Computed values

We ran r2SCAN meta-GGA on monoclinic niobium dioxide (NbO₂) (C2/m) and found that its square root of the a-axis mean-square displacement of Nb at 298 K is 0.063 Å, its root-mean-square displacement of niobium atoms along b at 298 K is 0.061 Å, its Nb c-axis RMS displacement at 298 K is 0.061 Å, its square root of the a-axis mean-square displacement of O at 298 K is 0.084 Å, its root-mean-square displacement of oxygen atoms along b at 298 K is 0.087 Å and its O c-axis RMS displacement at 298 K is 0.084 Å.
When orthorhombic tin(II) sulfide (SnS) (P2₁2₁2₁) is calculated with r2SCAN+rVV10, the square root of the a-axis mean-square displacement of Sn at 298 K is 0.134 Å, the root-mean-square displacement of tin atoms along b at 298 K is 0.133 Å, the Sn c-axis RMS displacement at 298 K is 0.135 Å, the square root of the a-axis mean-square displacement of S at 298 K is 0.126 Å, the root-mean-square displacement of sulfur atoms along b at 298 K is 0.132 Å and the S c-axis RMS displacement at 298 K is 0.125 Å.
We ran r2SCAN meta-GGA on tetragonal Th₃Ge₂ (P4/mbm) and found that its Th c-axis RMS displacement at 298 K is 0.088 Å, its rms thermal displacement of Th atoms normal to the c axis at 298 K is 0.076 Å, its Ge c-axis RMS displacement at 298 K is 0.083 Å and its rms thermal displacement of Ge atoms normal to the c axis at 298 K is 0.082 Å.
When orthorhombic Nd₂Cu₂O₅ (Pbam) is calculated with r2SCAN meta-GGA, the square root of the a-axis mean-square displacement of Nd at 298 K is 0.083 Å, the root-mean-square displacement of neodymium atoms along b at 298 K is 0.072 Å, the Nd c-axis RMS displacement at 298 K is 0.069 Å, the square root of the a-axis mean-square displacement of Cu at 298 K is 0.074 Å, the root-mean-square displacement of copper atoms along b at 298 K is 0.075 Å and the Cu c-axis RMS displacement at 298 K is 0.056 Å.
We ran r2SCAN+U on orthorhombic CuCoGaO₄ (Imma) and found that its square root of the a-axis mean-square displacement of Ga at 298 K is 0.067 Å, its root-mean-square displacement of gallium atoms along b at 298 K is 0.059 Å, its Ga c-axis RMS displacement at 298 K is 0.063 Å, its square root of the a-axis mean-square displacement of O at 298 K is 0.070 Å, its root-mean-square displacement of oxygen atoms along b at 298 K is 0.069 Å and its O c-axis RMS displacement at 298 K is 0.069 Å.
We ran r2SCAN meta-GGA on monoclinic CoAl₂Si₂ (C2/m) and found that its square root of the a-axis mean-square displacement of Si at 298 K is 0.077 Å, its root-mean-square displacement of silicon atoms along b at 298 K is 0.077 Å and its Si c-axis RMS displacement at 298 K is 0.068 Å.
We ran r2SCAN meta-GGA on monoclinic Cd₂P₃Cl (C2/c) and found that its square root of the a-axis mean-square displacement of Cl at 298 K is 0.136 Å, its root-mean-square displacement of chlorine atoms along b at 298 K is 0.121 Å and its Cl c-axis RMS displacement at 298 K is 0.200 Å.
When monoclinic CaVOSe₂ (C2/m) is calculated with r2SCAN meta-GGA, the square root of the a-axis mean-square displacement of Ca at 298 K is 0.104 Å, the root-mean-square displacement of calcium atoms along b at 298 K is 0.085 Å, the Ca c-axis RMS displacement at 298 K is 0.096 Å, the square root of the a-axis mean-square displacement of V at 298 K is 0.079 Å, the root-mean-square displacement of vanadium atoms along b at 298 K is 0.098 Å and the V c-axis RMS displacement at 298 K is 0.099 Å.